Calculated properties

| compound | system | functional | maximum retarding force on the recoiling TiO fragment [eV/Å] | Δz of TiO at F_max [Å] | ejection angle from the surface normal as the TiO clears the surface [deg] | lateral kinetic energy of TiO as it clears the surface [eV] | ro-vibrational KE of TiO upon detachment from the surface [eV] | slab KE as the TiO fragment clears the surface [eV] |
|---|---|---|---|---|---|---|---|---|
| initially bare TiN(100), then modified (N replaced by 2 O: 1.4 per nm²) | recoil ejection of TiO from the surface, kick along the outward normal to the group TiO as a whole, which has 4 Ti-N and 1 Ti-O bonds to the surface and whose Ti lies 1.65 Å below the highest atom, 0.71 nm² cell at 0 K, one trajectory after a recoil of 7.51 eV | r²SCAN molecular dynamics | 4.26 | 0.850 | 19 | 0.03 | 0.00 | 0.54 |